DFT (r2SCAN) gives Hf substituting for Bi (site 2 of 2) in BiTaO4 (P-1) (1 in 4) a cell spin magnetic moment of 1 μ_B and a largest local magnetic moment (spin contribution) of 0.165 μ_B.

DFT (PBEsol) gives an Al-on-Sn substitution in Ge2O7SnZn (C2) (on 1 of 4 sublattice sites) a cell spin magnetic moment of 0.999 μ_B and a largest local magnetic moment (spin contribution) of 0.096 μ_B.

r²SCAN+rVV10 predicts that Bi substituting for Si in Zn2SnSiN4 (Pmn21) (1 in 4) has a cell spin magnetic moment of 0.926 μ_B and a largest local magnetic moment (spin contribution) of 0.179 μ_B.

DFT (PBEsol) predicts that Zn substituting for Fe in ε-FeSi (P213) (1 in 16) (remark: doubtful) has a cell spin magnetic moment of 0.130 μ_B and a largest local magnetic moment (spin contribution) of 0.042 μ_B.

DFT (PBEsol) gives Co substituting for Al in AlPS3Se (P1) (1 in 6) a cell spin magnetic moment of 4 μ_B and a largest local magnetic moment (spin contribution) of 2.159 μ_B.

r²SCAN0 gives In substituting for Sn in TlSnCl3 (R3c) (1 in 6) (remark: doubtful) a cell spin magnetic moment of 1 μ_B and a largest local magnetic moment (spin contribution) of 0.379 μ_B.

OFR2 gives Ti substituting for Cu in CuBC4N4 (P-43m) (1 in 4) a cell spin magnetic moment of 3 μ_B and a largest local magnetic moment (spin contribution) of 1.448 μ_B.

DFT (LDA) gives an As-on-S substitution (site 1 of 3) in HfS6Sn2 (P-3m1) (on 1 of 24 sublattice sites) (remark: doubtful: the moment doesn't fit the electron count, so bands are partly filled on this k-mesh) a cell spin magnetic moment of 0.778 μ_B and a largest local magnetic moment (spin contribution) of 0.150 μ_B.

DFT (r2SCAN) predicts that a Tl-on-K substitution in cubic perovskite potassium nickel trifluoride (on 1 of 6 sublattice sites) has a cell spin magnetic moment of 0.000 μ_B and a largest local magnetic moment (spin contribution) of 1.706 μ_B.

MGGAC gives Re substituting for Sr in Sr2SnO4 (P42/ncm) (1 in 8) a cell spin magnetic moment of 3.007 μ_B and a largest local magnetic moment (spin contribution) of 2.368 μ_B.

r²SCAN+D3(BJ) predicts that the neutral P vacancy (site 6 of 8) in Al5In3P8 (R3m) (48-atom supercell) has a cell spin magnetic moment of 1 μ_B and a largest local magnetic moment (spin contribution) of 0.127 μ_B.

PBEsol+SOC gives a neutral P-on-S antisite (site 1 of 3) in γ-lithium thiophosphate (32-atom supercell) a cell spin magnetic moment of 0.998 μ_B, a largest local magnetic moment (spin contribution) of 0.325 μ_B and a magnitude of the largest atomic orbital magnetic moment of 0.001 μ_B.

r²SCAN+rVV10 gives Rh substituting for Lu in LuVO4 (C2/c) (1 in 4) a cell spin magnetic moment of 4 μ_B and a largest local magnetic moment (spin contribution) of 2.653 μ_B.

r²SCAN+D3(BJ) predicts that a Si-on-As substitution in AsH2InO5 (P-1) (on 1 of 4 sublattice sites) has a cell spin magnetic moment of 1 μ_B and a largest local magnetic moment (spin contribution) of 0.569 μ_B.

DFT (r2SCAN) gives a neutral O vacancy in MgH6Cu3O6Cl2 (P-3m1) (36-atom cell) a cell spin magnetic moment of 4 μ_B and a largest local magnetic moment (spin contribution) of 0.702 μ_B.

DFT (r2SCAN) gives a B-on-C substitution in C4CoHgN4S4 (I-4) (with 12.5% boron) a cell spin magnetic moment of 7 μ_B and a largest local magnetic moment (spin contribution) of 2.657 μ_B.